Compound & Symmetry & Method & Logarithmic derivative of the magnetic moment with respect to volume & Bulk modulus B [GPa] & experiment \\
\hline
LaMg2Ni9 & R-3m & r²SCAN & 1.44 & 140 & - \\
orthorhombic CoO$_2$ & Pnnm, No. 58 & r2SCAN+U & 0.44 & 245 & - \\
CsCl-type YbRh & - & r²SCAN & -0.20 & 108 & - \\
tetragonal CoCrS$_2$ & P-4m2, No. 115 & r2SCAN+rVV10 & 0.42 & 27.9 & - \\
MnCoNi2 & P4/mmm & r²SCAN & 0.48 & 173 & - \\
cubic Ti$_2$IrAl & F-43m, No. 216 & r²SCAN & 0.57 & 179 & - \\
CrCoAs & Pnma & r²SCAN & 1.18 & 126 & - \\
hexagonal CaZr$_2$Zn$_6$ & P6/mmm, No. 191 & r²SCAN & 0.42 & 87.1 & - \\
tetragonal CoPd$_2$Pt$_2$ & I4/mmm, No. 139 & r²SCAN & -0.10 & 213 & - \\
orthorhombic Mn & Cmcm, No. 63 & r²SCAN & 0.61 & 71.8 & Mn (I-43m): bulk modulus = 118 GPa (293 K) \\
Nb6InBi & Pm-3 & r²SCAN & 4.80 & 163 & - \\
tetragonal LaFeNiSi$_2$ & I-4m2, No. 119 & r²SCAN & 1.08 & 110 & - \\
tetragonal CaFeCuC & P4/nmm, No. 129 & r²SCAN & 8.84 & 74.8 & - \\
monoclinic La$_3$Co$_2$Ga$_4$ & C2/m, No. 12 & r²SCAN & 1.52 & 60.8 & - \\
tetragonal Hf$_2$Co$_2$Ir$_2$InAl & P-4m2, No. 115 & r²SCAN & 1.07 & 189 & - \\
orthorhombic ScCoZn & Imma, No. 74 & r²SCAN & 1.11 & 110 & - \\
hexagonal PdAuO$_2$ & P6$_3$/mmc, No. 194 & r²SCAN & 0.34 & 147 & - \\
Ba2Sr2Fe4O11 & Cmmm & r2SCAN+U & 0.11 & 138 & - \\
hexagonal Cr$_3$Fe$_3$SiAs$_2$ & P-62m, No. 189 & r²SCAN & 1.18 & 119 & - \\
tetragonal MoPd$_6$Au & P4/mmm, No. 123 & r²SCAN & 5.20 & 194 & - \\
orthorhombic YMg$_4$Co & Pmma, No. 51 & r²SCAN & 1.14 & 49.1 & - \\
hexagonal Ti$_6$AgSn & P-6m2, No. 187 & r²SCAN & 2.18 & 110 & - \\
tetragonal Ti$_3$CrNi$_{12}$ & P4/mmm, No. 123 & r²SCAN & 1.62 & 207 & - \\
MnAu3Zn & P21/m & r²SCAN & 0.32 & 129 & - \\